formula	space group	functional	formation energy from the elements [eV per atom]
Tl2PuTa3O12	R-3m	r²SCAN+U	-2.57
Rb2PtTeS	Imm2	r²SCAN+rVV10	-0.98
Mg(HSeO3)2	P2_1/c	r2SCAN meta-GGA	-1.32
Ba3NSe	C2/c	r²SCAN+rVV10	-1.23
C12H8O3	P-1	r²SCAN+rVV10	-0.22
LaYCuSi3	Fmmm	r2SCAN meta-GGA	-0.78
CeTiO3Br	C2/m	r²SCAN+U	-3.29
Y4MgAg5	P4/mmm	r2SCAN meta-GGA	-0.28
LaScZn3	Cmcm	r2SCAN meta-GGA	-0.34
Ti3Ni2Si4	C2/m	r2SCAN meta-GGA	-0.71
PtBi2Te	Pnma	r²SCAN+rVV10	-0.17
Hf5Zr5Sb6	Amm2	r2SCAN meta-GGA	-0.64
Ta3SBr6Cl	P3m1	r²SCAN+rVV10	-1.15
SrY5Mg6	Immm	r2SCAN meta-GGA	-0.07
ScMg5In6	Immm	r2SCAN meta-GGA	-0.22
Cs5ReO6	C2/m	r2SCAN meta-GGA	-1.77
LaMg5Ir2	Immm	r2SCAN meta-GGA	-0.42
Sr5Nb5O16	Pmn2_1	r2SCAN meta-GGA	-3.09
LaTh3Bi4	Cmmm	r²SCAN+rVV10	-0.89
LaFeCoB2	I-4m2	r2SCAN meta-GGA	-0.33
MgPt7Ge2Bi2	I4/mmm	r2SCAN meta-GGA	-0.42
Sr5Si7	P-62m	r2SCAN meta-GGA	-0.47
Sr2ZrSnO6	Fm-3m	r2SCAN meta-GGA	-3.02
NbRh	Pmma	r2SCAN meta-GGA	-0.45